Simulation summary

[HSE06+D3(BJ)] monoclinic PdNb2S4Se2 [C2/m], aluminum at the palladium position, 1 in 5: density of electronic states g(E) within roughly 0.4 eV on either side of the Fermi level = 0.119 states/eV per atom
[HSE] hexagonal Al2C [P6_3/mmc]: density of electronic states g(E) within roughly 0.4 eV on either side of the Fermi level = 0.021 states/eV per atom
[HSE] Ca2Pd4InSb3 [P-4m2], neutral In-on-Pd antisite (site 3 of 3), 30-atom cell: density of electronic states g(E) within roughly 0.4 eV on either side of the Fermi level = 0.370 states/eV per atom
[HSE] La3Pt4Ga4 [C2/m], Au substituting for Pt (6-fold site), 1 in 12: density of electronic states g(E) within roughly 0.4 eV on either side of the Fermi level = 0.410 states/eV per atom
[GGA-PBEsol] cubic Sc2RuCo [Fm-3m]: density of electronic states g(E) within roughly 0.4 eV on either side of the Fermi level = 0.808 states/eV per atom
[mBEEF] Ba2Mg3AlGe4 [P-4m2], neutral Ba interstitial, 30-atom cell: density of electronic states g(E) within roughly 0.4 eV on either side of the Fermi level = 0.199 states/eV per atom
[LDA] tetragonal CaNi4Sn6 [I-42m]: density of electronic states g(E) within roughly 0.4 eV on either side of the Fermi level = 0.538 states/eV per atom
[GGA-PBEsol] orthorhombic V3WC4 [Fmm2]: density of electronic states g(E) within roughly 0.4 eV on either side of the Fermi level = 0.810 states/eV per atom, enthalpy of mixing ΔH_mix from the P-6m2 end members VC and WC = 11.87 meV atom⁻¹
[rev-vdW-DF2] Pd5ZnP [P4/mmm]: density of electronic states g(E) within roughly 0.4 eV on either side of the Fermi level = 0.483 states/eV per atom
[HSE] triclinic HfTi5N4 [P-1], neutral titanium vacancy defect (site 2 of 3), 30-atom cell: density of electronic states g(E) within roughly 0.4 eV on either side of the Fermi level = 0.376 states/eV per atom
[HSE03] monoclinic TiRu3O8 [P2/m], neutral oxygen vacancy defect (site 1 of 4), 48-atom cell: density of electronic states g(E) within roughly 0.4 eV on either side of the Fermi level = 0.266 states/eV per atom
[optB88-vdW] orthorhombic La4PdAg3 [Pmm2], neutral lanthanum self-interstitial, 32-atom cell: density of electronic states g(E) within roughly 0.4 eV on either side of the Fermi level = 0.973 states/eV per atom
[MS-B86bl] MoSi2 [Pnma]: density of electronic states g(E) within roughly 0.4 eV on either side of the Fermi level = 0.102 states/eV per atom
[optB88-vdW] trigonal Pt4SSe7 [P3m1]: density of electronic states g(E) within roughly 0.4 eV on either side of the Fermi level = 0.211 states/eV per atom
[r2SCAN+SOC] trigonal SrAgCu2Sb2 [P-3m1], indium at the antimony position, 1 in 8: density of electronic states g(E) within roughly 0.4 eV on either side of the Fermi level = 0.338 states/eV per atom
[HSE06+D3(BJ)] hexagonal Nb2WMoSe8 [P-6m2], neutral tungsten-on-selenium antisite (site 3 of 4), 36-atom cell: density of electronic states g(E) within roughly 0.4 eV on either side of the Fermi level = 0.260 states/eV per atom
[r²SCAN] tetragonal Co5Pd3 [I4/mmm]: density of electronic states g(E) within roughly 0.4 eV on either side of the Fermi level = 0.858 states/eV per atom, spin polarization P close to the Fermi level = -70.83 %, elastic tensor component C11 = 366.4 GPa, elastic tensor component C12 = 63.98 GPa, elastic tensor component C13 = 147.4 GPa, elastic tensor component C33 = 275.3 GPa
[GAM] full-Heusler Co2MnGa, aluminum at the gallium position, 1 in 8: density of electronic states g(E) within roughly 0.4 eV on either side of the Fermi level = 0.889 states/eV per atom, spin polarization P close to the Fermi level = -18.78 %, total spin magnetic moment of the cell = 39.11 μB, maximum local spin moment = 3.129 μB
[GGA-PBEsol] cubic NbPtCu4 [F-43m] (remark: doubtful: the average over energy may be far from the value at the Fermi level itself, and can even change the other way): density of electronic states g(E) within roughly 0.4 eV on either side of the Fermi level = 0.488 states/eV per atom
[r²SCAN] AgCu2 [Cm], neutral Cu-on-Ag antisite (site 1 of 3), 36-atom cell: density of electronic states g(E) within roughly 0.4 eV on either side of the Fermi level = 0.287 states/eV per atom
[GGA-PBEsol] Fe2P-type Pt2Ge, palladium at the platinum position (10-fold site), 5.56% Pd (remark: doubtful): density of electronic states g(E) within roughly 0.4 eV on either side of the Fermi level = 0.227 states/eV per atom
[LDA] tetragonal USiS [P4/nmm], tantalum at the uranium position, 1 in 8: density of electronic states g(E) within roughly 0.4 eV on either side of the Fermi level = 1.551 states/eV per atom, spin polarization P close to the Fermi level = 44.00 %, total spin magnetic moment of the cell = 11.3 μB, maximum local spin moment = 1.609 μB
[GGA-PBEsol] cubic Ir7Al [Fm-3m], neutral iridium-on-aluminum antisite, 32-atom cell: density of electronic states g(E) within roughly 0.4 eV on either side of the Fermi level = 0.806 states/eV per atom
[BEEF-vdW] orthorhombic Sr5Cu3 [Fmmm]: density of electronic states g(E) within roughly 0.4 eV on either side of the Fermi level = 0.709 states/eV per atom